Calculated properties

HSE06 ΔSCF on r2SCAN+rVV10 geometries predicts that a surface Mg atom (bonded to 5 O, and to N of the adsorbate; 0.1 Å above the adsorbate-free surface's top heavy atom) beside intact adsorbed SiH3(NMe2) on bare MgO(100) (coverage 0.71 per nm²) (remark: its lab check passed, but had no case like this; its calibration, in a metal, may not carry over) has a Mg 2p3/2 binding energy (referenced to the vacuum level of the adsorbate-free surface, calibrated to one measured line) of 53.81 eV.